Compound; Symmetry; Case; Theory; Remark; Result; observed
Sc3In2Ga3BAl3N12; P3, trigonal; -; DFT-PBEsol; -; conduction-band effective mass 0.25 m₀; -
CaHgSb (10-10) surface; P-62m, hexagonal; 13.8 Å film; DFT-PBEsol; -; "avg. NN distance rNN 3.022 Å; height difference between the highest and lowest nuclei in the film 11.73 Å; minimum atomic pair distance r_min 2.871 Å"; -
InGaSb2; P-4m2, tetragonal; neutral antimony vacancy (V_Sb) (next to 4 In), 24-atom cell; DFT-PBE; -; calculated energy separation between the highest filled and lowest empty states 0.000 eV; -
Li2HfO3; C2/m; (100) surface, 18.7 Å film; HSE06@PBE; -; calculated band-gap energy 6.00 eV; -
TiPd2Te4Se2; P3m1, trigonal; chlorine atom occupying a tellurium lattice site (Cl_Te) (site 1 of 4), 1 in 16; rev-vdW-DF2; doubtful: it includes the strain energy of another functional's geometry; ΔE_sub -1.03 eV; -
AuCuO; Cmme, orthorhombic; -; DFT-PBEsol; -; calculated energy separation between the highest filled and lowest empty states 0.000 eV; -
SrMg2CO; -; thin (11-20)-oriented layer, about 8 Å thick (on the ordered crystal's own axes), with Ca for the outermost Sr; DFT-PBEsol; -; "avg. NN distance rNN 2.129 Å; separation of the outermost nuclei along the surface normal 6.058 Å; substituent–host nearest-neighbor distance in the film 2.295 Å"; -
MgZn2Te3 (11-20) surface; P3m1, trigonal; 6.7 Å film; vdW-DF-cx; -; IP 5.36 eV; -
CaAl2PbSi; P3m1, trigonal; -; PBE+D3(BJ); doubtful: it includes the strain energy of another functional's geometry; formation energy per atom -0.12 eV/atom; -
Hf2ZnHgO6; R3, rhombohedral; -; MACE-MPA-0 (machine-learned potential); doubtful: the cell and its end members may not have kept one structure; enthalpy of mixing ΔH_mix from the R32 end members HfZnO3 and HfHgO3 6.633 meV/atom; -
MoSeTe; P-3m1, trigonal; ultrathin sheet, 1 layer; optB88-vdW; -; cleavage energy 0.38 J/m^2; -
ZrCoBi (110) surface; F-43m, cubic; 4.4 Å film; DFT-r2SCAN; -; specific surface energy 1.44 J/m^2; -
Ca2Si2As3Br3; Cm, monoclinic; -; WC; -; calculated band-gap energy 0.00 eV; -
Ga2AlAs3; P2; Si substituting for As (next to 2 Al and 2 Ga), 1 in 12; DFT-PBEsol; -; "calculated largest Eg near the Fermi energy 0.561 eV; calculated energy separation between the highest filled and lowest empty states 0.000 eV"; -
Fe3NiB2 (110) surface; Fmm2, orthorhombic; 5.3 Å film; DFT-PBE; -; E_vac − EF 4.27 eV; -
CoWP (001) surface; Pnma, orthorhombic; 10.0 Å film; DFT-r2SCAN; -; specific surface energy 2.54 J/m^2; -
orthorhombic MnCoSi (100) surface; -; 11.4 Å film; CHGNet 0.3.0 (machine-learned potential); -; specific surface energy 1.28 J/m^2; -
Ge2Si3; Cm; neutral Ge vacancy (next to 4 Si), 30-atom cell; DFT-HSE06; -; "net spin magnetization integrated over the cell 2 Bohr magnetons; maximum spin magnetic moment on a single atom 0.161 Bohr magnetons"; -
rutile-type PdF2; P42/mnm; (001) surface, 8.7 Å film; DFT-PBEsol; -; electronic density of states near the Fermi level (within about 0.2 eV) 0.802 states/eV per atom; -
beta-Y2Si2O7; C2/m; -; HSE06@PBE; -; calculated band-gap energy 6.69 eV; -
InGaS2; -; neutral gallium vacancy (V_Ga) in a sheet, 36-atom cell; PBE+D3; doubtful: the smearing may have much effect on the result; "net spin magnetization integrated over the cell 0.000 Bohr magnetons; maximum spin magnetic moment on a single atom 0.000 Bohr magnetons"; -
2H-TaS2; -; ultrathin sheet, 2 layers; optB88-vdW; -; electronic density of states near the Fermi level (within about 0.2 eV) 0.762 states/eV per atom; -
HfZrO4; P21/m; (010) surface, 7.2 Å film; DFT-PBEsol; -; IP 6.01 eV; -
WMoS2Se2; P-6m2, hexagonal; arsenic atom occupying a selenium lattice site (As_Se), 1 in 8; SevenNet-l3i5+D3(BJ) (machine-learned potential); -; ΔE_sub 0.86 eV; -
K2AgAuO4; P-1, triclinic; -; DFT-PBE; -; "GH 26.43 GPa; Young's modulus E in the Hill approximation 69.14 GPa; largest normal-mode wavenumber at the simulation cell's Brillouin-zone center 526.8 cm-1; Poisson's ratio (Voigt–Reuss–Hill average) 0.308; polycrystalline longitudinal sound velocity 4.068 km s⁻¹; S-wave velocity of the polycrystalline material 2.143 km s⁻¹"; -
Sc3AlIn2N6; Cm, monoclinic; -; DFT-PBEsol; -; cell volume per atom 11.3 Å3/atom; -
GeSi2; C2/m, monoclinic; neutral hydrogen interstitial defect (H_i), 36-atom cell; GFN1-xTB (tight binding); -; "calculated largest Eg near the Fermi energy 0.213 eV; calculated energy separation between the highest filled and lowest empty states 0.000 eV"; -
GeSiO4; P321; -; DFT-PBE; doubtful; hole effective mass (harmonic mean over directions) 2.194 m₀; -
B20 NiSi (001) surface; P213, cubic; 4.5 Å film; vdW-DF-cx; -; E_vac − EF 4.75 eV; NiSi (Pnma): work function = 4.84 eV (approximate value)
rock-salt TaC; Fm-3m; -; DFT-PBEsol; -; a-axis length 4.444 Å; a = 4.453 Å (B1 (NaCl type))
rhombohedral Sb2Te3; R-3m; neutral Te interstitial, under +3% of biaxial strain in the (0001) plane, 35-atom cell; r2SCAN+rVV10; -; calculated energy separation between the highest filled and lowest empty states 0.000 eV; -
Nb2CS2; R-3m, rhombohedral; phosphorus atom occupying a sulfur lattice site (P_S), 1 in 14; r2SCAN+D3(BJ); -; electronic density of states near the Fermi level (within about 0.4 eV) 0.277 states/eV per atom; -